{"formula": "tetragonal aluminum orthoniobate", "sg": "P-4m2", "xc": "DFT-PBEsol", "remark": "doubtful", "hole effective mass mh* harmonically averaged over directions [m0]": 1.036}
{"formula": "InF3", "sg": "Pm-3m", "xc": "DFT-PBE", "remark": "doubtful", "hole effective mass mh* harmonically averaged over directions [m0]": 3.187}
{"formula": "monoclinic Zn2GaAl3O8", "sg": "Cm", "xc": "DFT-PBE", "remark": "doubtful", "hole effective mass mh* harmonically averaged over directions [m0]": 1.502}
{"formula": "monoclinic Ge5HfN8", "sg": "Pm", "xc": "DFT-r2SCAN", "remark": "doubtful", "hole effective mass mh* harmonically averaged over directions [m0]": 1.650}